{"compound": "cubic indium oxide", "system": "Se dopant on an O site, net spin 0 μB at charge +4 and 1 μB at charge +3", "method": "HISS", "remark": "it has rearranged away from the named sites; one charge is never the lowest (negative U); from an extrapolated curve; such values missed their lab check", "relaxation energy in charge state +3, from the equilibrium geometry of charge state +4 [eV]": 1.97, "Huang–Rhys factor on the q = +3 potential energy surface, starting from the q = +4 structure": 83}
{"compound": "a-GaZnO (Ga:Zn = 1:5)", "system": "Ga atom (neighbours O at 1.83, 1.89 and 1.89 Å; nearest metal Zn at 2.73 Å; 1.82 Å from the defect) with the most spin in its sphere at an O vacancy holding one H (charge 0; as H on metal; the missing O was bonded to 2 Ga and 1 Zn; nearest metals Ga at 1.8 Å, Ga at 1.8 Å, Zn at 1.9 Å, Zn at 3.3 Å and Zn at 3.4 Å)", "method": "LAK on r2SCAN geometries", "remark": "a learned potential made the glass; it may ionize in a larger cell; this form is never the stable one in HSE06", "s-orbital spin population in the atom's PAW sphere [electrons]": 0.158, "p-projected spin density integrated over the atomic PAW sphere [electrons]": 0.131, "net spin of d character in the atom's projector augmented-wave sphere [electrons]": -0.003}
{"compound": "a-GaZnO (Ga:Zn = 2:1)", "system": "H atom (neighbours Ga at 1.69 Å (which has 3 O), Ga at 1.74 Å (3 O); nearest O at 2.60 and 2.63 Å) at an O vacancy holding one H (charge 0; as H on metal; the missing O was bonded to 2 Ga and 1 Zn; nearest metals Ga at 1.8 Å, Ga at 1.8 Å, Zn at 2.2 Å, Ga at 3.0 Å and Zn at 3.1 Å)", "method": "LAK on r2SCAN geometries", "remark": "a learned potential made the glass; this form is never the stable one in HSE06", "s-orbital spin population in the atom's PAW sphere [electrons]": 0.000}
{"compound": "F-43m AlP host with magnesium incorporated at 3.12% of the aluminum lattice positions (7.6×10²⁰ cm⁻³)", "system": "periodic array of neutral dopants, at the undoped r2SCAN lattice, no spin-orbit coupling", "method": "TASK on r2SCAN geometries", "remark": "not checked against measurements", "scattering potential of the dopant for valence band holes (product of cell volume and r.m.s. matrix element, wave vector change 0.57 Å⁻¹, 0.15 eV from the band edge) [eV Å³]": 62}
{"compound": "hydroxylated alpha-Al2O3 (0001) carrying 15.3 × 10¹⁴ bridging OH/cm²", "system": "band of the Mo-O stretch of O bonded to Al and Mo (one mode per cell) at the reacting site after the step O-MoCl4* + H2O → O-MoCl3(OH)* + HCl (earlier: MoCl5 binds at O-H and loses Cl as HCl), 1.4 nm² cell", "method": "GGA-PBEsol", "remark": "not checked against measurements; the product may have lower forms", "out-of-plane IR intensity per cell [km/mol]": 130}
{"compound": "W-for-Al substitution at the Al3Sc(111)‖bilayer-graphene coincidence interface", "system": "one solute atom per 0.87 nm², matched at 3:16 surface cells, rotated by 30°, graphene strained by 1.8% and 1.8%", "method": "RPBE+D4", "remark": "not checked against measurements; an idealized interface, with no sites tried inside the graphene", "minimum segregation energy over all sites, relative to a substitutional site in bulk Al3Sc (negative if bound) [eV]": 0.14}
{"compound": "pristine MgO(100)", "system": "C atom (bonded to 2 C and F, and to Mg of the surface) of intact adsorbed hexafluorobutadiene, coverage 0.71 per nm²", "method": "r2SCAN ΔSCF on r2SCAN+rVV10 geometries", "remark": "not checked against measurements; at best metastable, as a reacted form is lower", "C 1s core-level shift (CLS) vs. C bonded to 2 C and F in gas-phase C4F6 [eV]": -3.95, "initial-state part of the C 1s shift (relative to C bonded to 2 C and F in gaseous C4F6) [eV]": -2.73, "final-state (screening) part of the C 1s shift (relative to C bonded to 2 C and F in gaseous C4F6) [eV]": -1.22}
{"compound": "the reaction SiHCl3* → SiHCl2* + Cl* on Si-terminated Mo3Si(110) precovered with 7.4 Br per nm²", "system": "1.35 nm² cell", "method": "rev-vdW-DF2", "remark": "the barrier may be too high, as the path starts above the reactants' lowest state; the layer rearranges into a higher form than its reference, and a lower one may exist; a lower path may have been missed", "length of the breaking Cl-Si bond in the transition state [Å]": 2.60, "absolute value of the transition-state imaginary frequency, frozen slab [cm-1]": 40, "net Bader charge of the adsorbate at the transition state [e]": -0.41, "zero-point energy correction to the forward activation energy [eV]": -0.03}
{"compound": "monoclinic zirconia", "system": "complex formed by a Hf dopant on a Zr site and a Ti dopant on a Zr site, charge -1, spin 1/2, about C1 symmetry, nucleus: Zr with 7 O at 2.06 to 2.29 Å, 3.43 Å from the atom with the most spin", "method": "DD-PBE0 on HSE06 geometries", "remark": "hardly checked against measurements for such a metal; the isotropic part lacks core polarization", "⁹¹Zr dipolar hyperfine term T (A∥ = a_iso + 2T) [MHz]": -0.28}
{"compound": "gas-phase reaction Cr(CO)5(PF3) → Cr(CO)5 + PF3", "method": "ωB97M-V//PBE0-D3(BJ)", "remark": "this method missed its lab check", "Gibbs free energy of reaction at 700 K and 1 bar [kJ mol⁻¹]": 35}
{"compound": "amorphous SiO2 surface with an F coverage of 4.1 nm⁻²", "system": "ligand transfer F* + SnCl4 → Cl* + SnFCl3, which hands Cl to a top Si atom (originally bonded to 3 O and 1 F), 1.45 nm² cell", "method": "r2SCAN+rVV10", "remark": "this method missed its lab check on barriers; one patch of a glass that a learned potential made; the surface is metastable, as it has a lower form", "activation energy E_a, referenced to the adsorbed state [eV]": 1.55, "energy of the transition state relative to the isolated reactants [eV]": 0.95, "E_TS − E_products(ads) [eV]": 0.42, "E_a,overall (largest rise from any state to a later one, incl. desorption) [eV]": 1.55}
{"compound": "ordered Hf0.5Zr0.5O2", "space_group": "Pc", "system": "complex formed by a Sr dopant on a Hf site and the O vacancy, polar orthorhombic phase, Hf and Zr in alternate (001) planes, charge 0, on the O site with 2 Hf at 2.04 to 2.13 Å and 1 Zr at 2.17 Å", "method": "r²SCAN", "Bader effective charge of an individual O atom at a distance of 4.8 Å from the defect center [e]": -1.33, "Bader effective charge of an individual Zr atom at a distance of 5.2 Å from the defect center [e]": 2.67}
{"compound": "rutile TiO2 with 1 Ga for Ti and 1 interstitial Li in 16 formula units", "system": "lowest arrangement found, stress-free, space group Cm, the ideal rutile cell's axes a ≤ b, single domain at 0 K and fixed strain", "method": "r2SCAN+rVV10 with PBEsol's Born charges and ε∞", "remark": "this method missed its lab check; the rutile cell can't hold a distortion that may lower it; undoped rutile TiO2 comes out much too soft", "smallest eigenvalue of the static dielectric tensor": 82.0, "intermediate principal component of the diagonalized static dielectric tensor": 98.2, "static relative permittivity ε_r (maximum principal value)": 139}
{"compound": "V_O with NH added, near the amorphous Al2O3/amorphous InGaZnO4 interface", "system": "6.4 Å into the amorphous InGaZnO4 from interface 1", "method": "HSE", "remark": "one site in one model; the defect moves or rebonds away from this site; a lower structure may be missing; the passivant doesn't stay bonded at the defect; includes a wider rearrangement of the stack; an unsure charge correction; its depth differs with its charge; not checked against measurements", "binding energy (positive if bound) relative to a free NH radical, charge +2 before and after [eV]": 1.28, "binding energy relative to an isolated NH radical (positive if bound) with the Fermi level at the valence band maximum of amorphous InGaZnO4 [eV]": 8.18, "binding energy relative to an isolated NH radical (positive if bound) with the Fermi level at midgap of amorphous InGaZnO4 [eV]": 3.29}
{"compound": "aqueous conversion of [Ni(C2H3O2)3(H2O)3]⁻ (octahedral, triplet, ligand bound by 3 carboxyl O) to [Ni(C2H3O2)3(H2O)]⁻ (octahedral, triplet, ligand bound by 5 carboxyl O)", "system": "balanced by liquid water; ligand, in any protonation state: acetate", "method": "ωB97M-V/SMD//B3LYP-D4 with no outer waters", "remark": "not checked against measurements", "standard Gibbs energy change (ΔG°, 25 °C) [kJ mol⁻¹]": -9.0}
{"compound": "I-adsorbed Ru(0001) (θ = 11.9 I/nm², initially adsorbate-free surface)", "system": "0.76 nm² cell", "method": "r2SCAN+rVV10", "remark": "a rebuilt layer, which a real surface needn't reach", "initial mean Bader charge of surface Ru later bonded to 1 added I [e]": -0.06, "mean net atomic charge (Bader) after modification, surface Ru with 1 added I neighbors [e]": 0.06, "average initial length of the Ru–Ru back bonds left unbroken by the modification, for surface Ru atoms that bond to 1 added I [Å]": 2.655, "mean Ru–Ru back-bond length after modification, intact back bonds of surface Ru bonded to 1 added I [Å]": 2.646}